First-principles data

## unsupported 8-cation-layer Hf0.5Zr0.5O2 (011) slab cleaved from the monoclinic P21/c phase, Hf/Zr alternating plane by plane, after adsorption of 2 H2O per side per 38 Å² cell
one-shot HSE06 on r2SCAN+rVV10 orbitals and geometries results
remark: this method missed its lab check; sensitive to the arrangement of H; the k-mesh can miss a band edge
ionisation energy (from the bulk band edge, face with the higher vacuum level): 7.56 eV
ionisation energy (from the bulk band edge, face with the lower vacuum level): 7.44 eV

## a free-standing (110) film of 5 cation layers cut from polar orthorhombic (Pmn21) HfO2, indexed on a 3.4 × 5.1 × 3.8 Å cell, with 2 × (O replaced by 2 F) on each face per 47 Å² cell
r2SCAN+rVV10 results
remark: not checked against measurements; the k-mesh can miss a band edge
ionisation energy (mean of both faces): 8.73 eV
electron affinity (mean of both faces): 4.25 eV
calculated band gap (counting any surface states): 4.48 eV

## a free-standing (101) film of 6 cation layers cut from polar orthorhombic (Pca21) ZrO2, polar axis c, with 3 H2O taken up on each face and 1 × (H⁺ taken off on the positive face and H⁺ added on the negative face) per 37 Å² cell
one-shot HSE06 on r2SCAN+rVV10 orbitals and geometries results
remark: not checked against measurements; sensitive to the arrangement of H; the k-mesh can miss a band edge
ionisation energy (polarization's positive face): 7.53 eV
ionisation energy (polarization's negative face): 6.28 eV
electron affinity (polarization's positive face): 1.97 eV
electron affinity (polarization's negative face): 0.73 eV
calculated band gap (counting any surface states): 5.55 eV